First-principles data

Formula, Space group, Case, Theory, Result
Ge2TeSe4S2, C2, -2% uniaxial strain along [010], r²SCAN+rVV10, density of electronic states g(E) within roughly 0.2 eV on either side of the Fermi level 0.091 states/eV per atom; elastic strain energy 2.757 meV/atom; uniaxial tensile stress (negative in compression) -1.844 GPa
cubic Ti-Ni compound TiNi2, #227, -, optB86b-vdW, density of electronic states g(E) within roughly 0.2 eV on either side of the Fermi level 1.417 states/eV per atom
In2S, P-3m1, -, r²SCAN+D3(BJ), density of electronic states g(E) within roughly 0.2 eV on either side of the Fermi level 0.287 states/eV per atom; mean carrier speed at the Fermi energy 8.270 10⁵ m/s
trigonal Ge5Si2C, #156, -, HISS, density of electronic states g(E) within roughly 0.2 eV on either side of the Fermi level 0.030 states/eV per atom
tetragonal Pd-Au-Ag-In compound PdAuAgIn, #119, (100) in-plane biaxial strain of -1.2%, DFT-PBEsol, density of electronic states g(E) within roughly 0.2 eV on either side of the Fermi level 0.378 states/eV per atom; mean carrier speed at the Fermi energy 9.175 10⁵ m/s; elastic strain energy 1.140 meV/atom; half-trace of the in-plane stress tensor (compression negative) -1.179 GPa
rhombohedral barium platinum gold antimonide Ba3PtAu2Sb3, #155, -, DFT (LDA), density of electronic states g(E) within roughly 0.2 eV on either side of the Fermi level 0.238 states/eV per atom
tetragonal Au-Ag compound Au6Ag, #123, -, DFT-r2SCAN, density of electronic states g(E) within roughly 0.2 eV on either side of the Fermi level 0.230 states/eV per atom
Ge7C, Pmm2, -, DFT (LDA), density of electronic states g(E) within roughly 0.2 eV on either side of the Fermi level 0.067 states/eV per atom
orthorhombic Pt-Ni compound PtNi2, #63, -, r²SCAN-L, density of electronic states g(E) within roughly 0.2 eV on either side of the Fermi level 1.288 states/eV per atom; spin polarisation near the Fermi level -76.58 %; maximum atom-resolved spin moment 0.781 μ_B
Pt3Cd, P4/mmm, -, DFT (LDA), density of electronic states g(E) within roughly 0.2 eV on either side of the Fermi level 1.161 states/eV per atom; mean carrier speed at the Fermi energy 3.414 10⁵ m/s
cubic palladium copper antimonide PdCu4Sb, #216, P = 4 GPa, DFT-HSE06, density of electronic states g(E) within roughly 0.2 eV on either side of the Fermi level 0.340 states/eV per atom
trigonal Hf3NbCN3, #156, -, DFT-r2SCAN, density of electronic states g(E) within roughly 0.2 eV on either side of the Fermi level 0.222 states/eV per atom
tetragonal TiPS, #129, in the ZrPS lattice, optB86b-vdW, density of electronic states g(E) within roughly 0.2 eV on either side of the Fermi level 0.558 states/eV per atom
orthorhombic Ag-Au compound AgAu, #51, -, LAK, density of electronic states g(E) within roughly 0.2 eV on either side of the Fermi level 0.230 states/eV per atom; mean carrier speed at the Fermi energy 13.01 10⁵ m/s
tetragonal BiAlPAs, #115, -, SCAN, density of electronic states g(E) within roughly 0.2 eV on either side of the Fermi level 0.169 states/eV per atom
rhombohedral ScZrPSe, #160, -, SCAN+rVV10, density of electronic states g(E) within roughly 0.2 eV on either side of the Fermi level 0.279 states/eV per atom; mean carrier speed at the Fermi energy 3.355 10⁵ m/s
monoclinic Nb2W2CN3, #6, -, DFT-PBEsol, density of electronic states g(E) within roughly 0.2 eV on either side of the Fermi level 0.253 states/eV per atom; modulus of rigidity (Hill average) 243.0 GPa; isotropic Young's modulus in the Voigt–Reuss–Hill (VRH) scheme 597.9 GPa; Poisson's ratio from the Hill-averaged bulk and shear moduli 0.230; v_L (polycrystal) 7.566 km/s; S-wave velocity of the polycrystalline material 4.479 km/s
HfNbCN, Pmma, -, DFT-r2SCAN, density of electronic states g(E) within roughly 0.2 eV on either side of the Fermi level 0.285 states/eV per atom
trigonal hafnium niobium carbide Hf2NbC3, #164, +0.8% axial strain in the [0001] direction, MS-B86bl, density of electronic states g(E) within roughly 0.2 eV on either side of the Fermi level 0.253 states/eV per atom; elastic strain energy 1.102 meV/atom; uniaxial tensile stress (negative in compression) 3.620 GPa
tetragonal Ba-Zn-In compound BaZnIn3, #119, -, DFT-PBEsol, density of electronic states g(E) within roughly 0.2 eV on either side of the Fermi level 0.372 states/eV per atom; stiffness matrix element C11 62.75 GPa; stiffness matrix element C12 25.41 GPa; stiffness matrix element C13 37.60 GPa; stiffness matrix element C33 70.07 GPa; stiffness matrix element C44 -5.49 GPa
tetragonal cobalt platinum silicide CoPtSi4, #123, P = 12 GPa, BLYP, density of electronic states g(E) within roughly 0.2 eV on either side of the Fermi level 0.218 states/eV per atom
orthorhombic Ca-Ni-Ga compound CaNiGa2, #63, -, LDA (VWN), density of electronic states g(E) within roughly 0.2 eV on either side of the Fermi level 0.466 states/eV per atom
orthorhombic gold tin antimonide AuSnSb, #31, in the NiSnSb lattice, DFT-PBEsol, density of electronic states g(E) within roughly 0.2 eV on either side of the Fermi level 0.450 states/eV per atom; free-carrier plasma energy averaged over all directions 5.908 eV; orientation-averaged ρλ product 12.24 10⁻¹⁶ Ω m²
RhSn2, I4/mcm, -, DFT-r2SCAN, density of electronic states g(E) within roughly 0.2 eV on either side of the Fermi level 0.367 states/eV per atom; free-carrier plasma energy averaged over all directions 5.060 eV; Drude plasma frequency for light polarized in the basal plane 5.418 eV; free-carrier plasma energy in the c direction 4.254 eV; orientation-averaged ρλ product 15.07 10⁻¹⁶ Ω m²; ab-plane ρ × λ 13.54 10⁻¹⁶ Ω m²